First-principles data

Within transition-state theory on r2SCAN+rVV10, the etch step (*O)3SiCl + H2O(g) → (*O)2SiCl(OH) + *OH (H2O breaking the Si-O back bond) on (101)-oriented α-cristobalite SiO2 with 4.9 single surface silanol groups per square nanometer (A_cell = 1.63 nm²) (remark: this method missed its lab check on barriers; a higher saddle may lie on the way) is found to have a log10 of the rate constant of crossing the barrier in s⁻¹ (from the adsorbed state, 25 °C) of -15.9, a log10 of the rate constant of crossing the barrier in s⁻¹ (from the adsorbed state, 250 °C) of -3.7 and a log10 of the rate constant of crossing the barrier in s⁻¹ (from the adsorbed state, 600 °C) of 2.8.
The ligand transfer F* + NbCl5 → Cl* + NbFCl4, which hands Cl to a top La atom (originally bonded to 9 F) on LaF3 (0001) (1.33 nm² slab cell) was studied in transition-state theory on HSE06-D3(BJ)//r2SCAN+rVV10 (remark: r2SCAN+rVV10 missed its lab check on barriers; a higher saddle may lie on the way; a lower path may exist; the products lie above the transition state), where its log10 of the rate constant of crossing the barrier in s⁻¹ (from the adsorbed state, 150 °C) equals 0.7, its log10 of the rate constant of crossing the barrier in s⁻¹ (from the adsorbed state, 250 °C) equals 2.8 and its log10 of the rate constant of crossing the barrier in s⁻¹ (from the adsorbed state, 350 °C) equals 4.2.
Within transition-state theory on rev-vdW-DF2//r2SCAN+rVV10, the reaction PH3(g) → PH2* + H* (dissociative adsorption; PH2 goes to the Si atom and H to the Ge atom) at the two atoms of one dimer (bare Si and bare Ge) on clean Si0.5Ge0.5(001)-(2×1) strained to Si (−2.0%) (in-plane supercell area 2.36 nm²) (remark: r2SCAN+rVV10 missed its lab check on barriers; one random arrangement of the alloy) is found to have a log10 of the rate constant of crossing the barrier in s⁻¹ (from the adsorbed state, 800 °C) of 8.6 and a log10 of the rate constant of crossing the barrier in s⁻¹ (from the adsorbed state, 1000 °C) of 9.2.
Within transition-state theory on HSE06-D3(BJ)//r2SCAN+rVV10, the reaction B(C2H5)3(g) → B(C2H5)2* + C2H5* (dissociative adsorption; B(C2H5)2 goes to the N rest atom and C2H5 to the Al adatom) at an adatom and the nearest rest atom (bare Al and bare N) on clean Al-adatom AlN(000-1)-(2×2) surface (in-plane supercell area 1.00 nm²) (remark: r2SCAN+rVV10 missed its lab check on barriers) is found to have a log10 of the rate constant of crossing the barrier in s⁻¹ (from the adsorbed state, 1100 °C) of 11.8, a log10 of the rate constant of crossing the barrier in s⁻¹ (from the adsorbed state, 1350 °C) of 12.0 and a log10 of the rate constant of crossing the barrier in s⁻¹ (from the adsorbed state, 1600 °C) of 12.2.
Within transition-state theory on r2SCAN+rVV10, the reaction SiH3(NiPr2) → SiH3* + NiPr2* (dissociative adsorption) on pristine GaAs(110) surface (in-plane supercell area 1.35 nm²) (remark: this method missed its lab check on barriers; a higher saddle may lie on the way) is found to have a log10 of the rate constant of crossing the barrier in s⁻¹ (from the adsorbed state, 100 °C) of -5.5, a log10 of the rate constant of crossing the barrier in s⁻¹ (from the adsorbed state, 200 °C) of -1.7, a log10 of the rate constant of crossing the barrier in s⁻¹ (from the adsorbed state, 300 °C) of 0.8 and a log10 of the rate constant of crossing the barrier in s⁻¹ (from the adsorbed state, 400 °C) of 2.6.
Within transition-state theory on r2SCAN+rVV10, the etch step (*N)2(*NH)Sn(NH2) + HCl(g) → (*N)2(*NH)SnCl + NH3(g) (HCl replacing NH2; Sn in place of the reacting Si atom) on (0001) face of beta-Si3N4 carrying 6.0 NH2 and 6.0 NH groups per square nanometer (A_cell = 1.50 nm²) (remark: this method missed its lab check on barriers; a higher saddle may lie on the way; the saddle covers only a later part of the step) is found to have a log10 of the rate constant of crossing the barrier in s⁻¹ (from the start of the path, 25 °C) of 9.3, a log10 of the rate constant of crossing the barrier in s⁻¹ (from the start of the path, 250 °C) of 11.0 and a log10 of the rate constant of crossing the barrier in s⁻¹ (from the start of the path, 600 °C) of 11.9.
The reaction C2H5* + H* → C2H6(g) (recombinative desorption) at two bonded surface atoms (In-C2H5 and Sb-H) on InSb (110) surface, otherwise clean (in-plane supercell area 1.80 nm²) was studied in transition-state theory on ωB97M-V//r2SCAN+rVV10 (remark: r2SCAN+rVV10 missed its lab check on barriers), where its log10 of the rate constant of crossing the barrier in s⁻¹ (300 °C) equals -0.2, its log10 of the rate constant of crossing the barrier in s⁻¹ (400 °C) equals 1.7 and its log10 of the rate constant of crossing the barrier in s⁻¹ (500 °C) equals 3.2.
Within transition-state theory on RPBE//r2SCAN+rVV10, the reaction CH3* + H* → CH4(g) (recombinative desorption) at the two atoms of the upper terrace's last dimer (Si-CH3 and Si-H) on otherwise clean Si(001)-2×1 with rebonded SB steps (4.73 nm² cell) (remark: r2SCAN+rVV10 missed its lab check on barriers; the steps were kept buckled, though a level form with spins is lower in some methods) is found to have a log10 of the rate constant of crossing the barrier in s⁻¹ (400 °C) of -6.2, a log10 of the rate constant of crossing the barrier in s⁻¹ (600 °C) of -1.7, a log10 of the rate constant of crossing the barrier in s⁻¹ (800 °C) of 1.2 and a log10 of the rate constant of crossing the barrier in s⁻¹ (1000 °C) of 3.1.
The reaction O-H* + O-La(C5H5)2* → (O)2La(C5H5)* + CpH (later ligand exchange; following O-H* + LaCp3 → O-La(C5H5)2* + CpH; the grafted La is bonded to one O and two OH of the surface) on hydroxyl-covered (0001) face of hexagonal La2O3 with an areal density of 10.0 OH nm⁻² (in-plane supercell area 1.20 nm²) was studied in transition-state theory on ωB97M-V//r2SCAN+rVV10 (remark: r2SCAN+rVV10 missed its lab check on barriers; the products lie above the transition state), where its log10 of the rate constant of crossing the barrier in s⁻¹ (100 °C) equals -4.5, its log10 of the rate constant of crossing the barrier in s⁻¹ (200 °C) equals -0.8, its log10 of the rate constant of crossing the barrier in s⁻¹ (300 °C) equals 1.6 and its log10 of the rate constant of crossing the barrier in s⁻¹ (400 °C) equals 3.2.
Within transition-state theory on r2SCAN+rVV10, the reaction SnH2* → SnH* + H* (decomposition of an adsorbed fragment; the group's H moves to a surface Ge atom that is bonded to its site) bridging neighbouring atoms of two dimers in one row (Ge and Ge) on otherwise clean germanium (001)-(2×1) surface (in-plane supercell area 2.56 nm²) (remark: this method missed its lab check on barriers; a state with two lone dangling bonds may have a lower, spin-polarized form; the surface rearranged as it relaxed) is found to have a log10 of the rate constant of crossing the barrier in s⁻¹ (300 °C) of 7.7, a log10 of the rate constant of crossing the barrier in s⁻¹ (400 °C) of 8.4 and a log10 of the rate constant of crossing the barrier in s⁻¹ (500 °C) of 9.0.
The ligand transfer F* + Sn(CH3)4 → CH3* + SnF(CH3)3, which hands CH3 to a top Hf atom (originally bonded to 6 F) on HfF4(100) (1.52 nm² cell) was studied in transition-state theory on rev-vdW-DF2//r2SCAN+rVV10 (remark: r2SCAN+rVV10 missed its lab check on barriers; the products lie above the transition state), where its log10 of the rate constant of crossing the barrier in s⁻¹ (from the adsorbed state, 150 °C) equals 5.5, its log10 of the rate constant of crossing the barrier in s⁻¹ (from the adsorbed state, 250 °C) equals 6.6 and its log10 of the rate constant of crossing the barrier in s⁻¹ (from the adsorbed state, 350 °C) equals 7.4.
Within transition-state theory on rev-vdW-DF2//r2SCAN+rVV10, the reaction Cl* + H* → HCl(g) (recombinative desorption) at two top atoms that face each other across a trough (In-Cl and P-H) on otherwise clean InP(110) (1.47 nm² cell) (remark: r2SCAN+rVV10 missed its lab check on barriers; the products lie above the transition state; the saddle may be that of another motion) is found to have a log10 of the rate constant of crossing the barrier in s⁻¹ (400 °C) of 6.7, a log10 of the rate constant of crossing the barrier in s⁻¹ (550 °C) of 8.0 and a log10 of the rate constant of crossing the barrier in s⁻¹ (700 °C) of 8.9.
Within transition-state theory on ωB97M-V//r2SCAN+rVV10, the reaction OH* + phenol → OPh* + H2O (surface group's replacement) on hydroxylated β-Ga2O3 substrate, (010) face, OH site density 5.8 nm^-2 (terminal) and 5.8 nm^-2 (bridging) (in-plane supercell area 1.37 nm²) (remark: not checked against measurements; the barrier may be largely the molecule's release from another site; the products lie above the transition state) is found to have a log10 of the rate constant of crossing the barrier in s⁻¹ (from the adsorbed state, 100 °C) of 4.9, a log10 of the rate constant of crossing the barrier in s⁻¹ (from the adsorbed state, 200 °C) of 6.6, a log10 of the rate constant of crossing the barrier in s⁻¹ (from the adsorbed state, 300 °C) of 7.7 and a log10 of the rate constant of crossing the barrier in s⁻¹ (from the adsorbed state, 400 °C) of 8.5.
Within transition-state theory on RPBE//r2SCAN+rVV10, the ligand transfer O* + Hacnac → O-H* + acnac* (acnac = 4-iminopent-2-en-2-olate), which hands acnac to a top Al atom (originally bonded to 3 O) on pristine α-Al2O3(0001) (1.37 nm² slab cell) (remark: not checked against measurements) is found to have a log10 of the rate constant of crossing the barrier in s⁻¹ (from the adsorbed state, 150 °C) of 6.9, a log10 of the rate constant of crossing the barrier in s⁻¹ (from the adsorbed state, 250 °C) of 8.0 and a log10 of the rate constant of crossing the barrier in s⁻¹ (from the adsorbed state, 350 °C) of 8.8.
Within transition-state theory on rev-vdW-DF2//r2SCAN+rVV10, the reaction Cl* + SiMe3* → SiMe3Cl (ligand's removal by a reducing agent's fragment; following SiMe3Cl → SiMe3* + Cl*; the grafted Si is bonded to three Ta of the surface) on uncovered Ta(110) surface (in-plane supercell area 1.23 nm²) (remark: not checked against measurements; the products lie above the transition state) is found to have a log10 of the rate constant of crossing the barrier in s⁻¹ (100 °C) of -13.8, a log10 of the rate constant of crossing the barrier in s⁻¹ (200 °C) of -8.0, a log10 of the rate constant of crossing the barrier in s⁻¹ (300 °C) of -4.2 and a log10 of the rate constant of crossing the barrier in s⁻¹ (400 °C) of -1.5.
The reaction H2S → SH* + H* (dissociative adsorption) on bare rutile TiO2(110) (in-plane supercell area 1.15 nm²) was studied in transition-state theory on HSE06-D3(BJ)//r2SCAN+rVV10 (remark: r2SCAN+rVV10 missed its lab check on barriers; sensitive to the slab's thickness), where its log10 of the rate constant of crossing the barrier in s⁻¹ (from the adsorbed state, 100 °C) equals 11.2, its log10 of the rate constant of crossing the barrier in s⁻¹ (from the adsorbed state, 200 °C) equals 11.4, its log10 of the rate constant of crossing the barrier in s⁻¹ (from the adsorbed state, 300 °C) equals 11.5 and its log10 of the rate constant of crossing the barrier in s⁻¹ (from the adsorbed state, 400 °C) equals 11.6.
Within transition-state theory on r2SCAN+rVV10, the reaction Br* + H* → HBr (ligand's removal by adsorbed hydrogen; following HBr → Br* + H*) on bare Al(111) (1.10 nm² cell) (remark: not checked against measurements; the products lie above the transition state) is found to have a log10 of the rate constant of crossing the barrier in s⁻¹ (from the start of the path, 100 °C) of -1.1, a log10 of the rate constant of crossing the barrier in s⁻¹ (from the start of the path, 200 °C) of 2.0, a log10 of the rate constant of crossing the barrier in s⁻¹ (from the start of the path, 300 °C) of 4.0 and a log10 of the rate constant of crossing the barrier in s⁻¹ (from the start of the path, 400 °C) of 5.5.
Within transition-state theory on r2SCAN+rVV10, the etch step (*NH)2(*O)Si(OH) + H2O(g) + H2O(g) → (*NH)2Si(OH)2 + *OH + H2O(g) (H2O breaking the Si-O back bond, with a second H2O as the proton's relay) on amorphous Si2N2O surface bearing 1.7 NH2 groups, 3.4 OH groups and 3.4 NH groups per square nanometer (Si site with initial bond lengths Si-O 1.62, 1.66 Å and Si-N 1.70, 1.73 Å, breaking the 1.66 Å bond, 1.18 nm² cell) (remark: this method missed its lab check on barriers; its edge-sharing tetrahedra may be unusually reactive; one patch of a glass that a learned potential made; one site of one small amorphous model; the surface is metastable, as it has a lower form) is found to have a log10 of the rate constant of crossing the barrier in s⁻¹ (from the adsorbed state, 25 °C) of -25.1, a log10 of the rate constant of crossing the barrier in s⁻¹ (from the adsorbed state, 250 °C) of -9.3 and a log10 of the rate constant of crossing the barrier in s⁻¹ (from the adsorbed state, 600 °C) of -1.0.